Calculated properties

optB88-vdW run on TiTa4NbC6 [P3m1] finished: density of states within about 0.4 eV of the Fermi level = 0.322 states/eV per atom